## GaN (space group F-43m), Mn on Ga's site at the intrinsic stacking fault on (111), in the q = -1 charge state
r2SCAN results
magnetic moment of Mn (on the site nearest the fault plane): 4.31 μB
magnetic moment of Mn (far from the fault): 4.28 μB

## Ti2N (space group P42/mnm), Mn migration by the vacancy mechanism, on Ti's site, paired with a vacancy of Ti
PBEsol on r2SCAN geometries results
magnetic moment of Mn (in the lowest state): 1.60 μB

## TaSi2 (space group P6_222), vacancy-mediated migration of Mn, substitutional on the Ta site, paired with V_Ta
PBEsol on r2SCAN geometries results
magnetic moment of Mn (at the transition state): 0.9 μB

## Cu (space group Fm-3m), Mn-H pair (Mn on Cu's site and interstitial H), 108-site supercell, pair separation 1.93 Å, 4 common host neighbors, H coordinated by 5 Cu
r2SCAN results
magnetic moment of Mn: 3.87 μB
magnetic moment of H: 0.01 μB

## IrAl (space group Pm-3m), Mn on Ir's site at the antiphase boundary on (110), 1/2[1-11] shift, after a sideways translation away from the ideal geometry
r2SCAN results
remark: a structure wasn't relaxed in its final electronic state
magnetic moment of Mn (on the site nearest the fault plane): 3.50 μB

## ZnTe (space group F-43m), Mn on Zn's site at the coherent twin boundary on (111), twinned by rotation, not reflection, net charge 0
r2SCAN results
magnetic moment of Mn (on the site nearest the fault plane): 4.52 μB
magnetic moment of Mn (far from the fault): 4.51 μB

## Al (space group Fm-3m), Mn-N pair (Mn on Al's site and interstitial N), 108-site supercell, pair separation 3.43 Å, 2 common host neighbors, N coordinated by 4 Al
r2SCAN results
magnetic moment of Mn: 3.31 μB
magnetic moment of N: 0.00 μB

## InAs (space group F-43m), Mn on In's site at the antiphase boundary on (110), after sliding sideways from the ideal structure, charge -1
r2SCAN results
magnetic moment of Mn (on the site nearest the fault plane): 4.40 μB
magnetic moment of Mn (far from the fault): 4.42 μB